formula, system, method, remark, result
O vacancy with added H and OH near the interface of nitrided SiO2 on the polar faces of 4H-SiC, "0.9 Å from interface 1 on the nitrided amorphous SiO2 side, Si face (0001) of 4H-SiC", HISS, one site in one model; a lower structure may be missing; not checked against measurements, passivation reaction energy (negative if exothermic) exchanging atoms with H2 molecules and O2 molecules (Fermi level at mid-gap of 4H-SiC) -4.86 eV; passivation reaction energy (negative if exothermic) from H2O (Fermi level at mid-gap of 4H-SiC) -2.10 eV
O vacancy with added H and OH near the interface of SiO2 on Si(001) (model 3), at a depth of 0.3 Å in the Si from interface 1, r2SCAN, one site in one model; a lower structure may be missing; not checked against measurements, passivation reaction energy (negative if exothermic) exchanging atoms with H2 molecules and O2 molecules (Fermi level at mid-gap of Si) -3.83 eV; passivation reaction energy (negative if exothermic) from H2O (Fermi level at mid-gap of Si) -1.35 eV